Simulation summary

Crystal, Symmetry, Case, Method, r.m.s. atomic displacement √⟨u²⟩ relative to the lattice sites [Å], "ε₁,max over all cells, relative to the perfect crystal at equal volume, ±2 points [%]"
CoSi2, Fm-3m, "randomly placed In atoms on Si sites, 2.9 per 100 lattice sites, or 4% of the Si sites", DFT (PBEsol), 0.08, 0.9
RuAl intermetallic, "Pm-3m, #221", "random distribution of V on the Al sublattice, defect-to-lattice-site ratio 2.8:100, corresponding to 6% of the aluminum positions", DFT (PBEsol), 0.01, 0.2
Ir, "Fm-3m, #225", "randomly distributed Sb_Ir substitutional defects, 12.0 for every 100 atomic sites of the perfect crystal", DFT (PBEsol), 0.10, 0.2
Ta, Im-3m, "randomly placed Br atoms on Ta sites, 6.0 per 100 lattice sites", DFT (PBEsol), 0.13, 0.5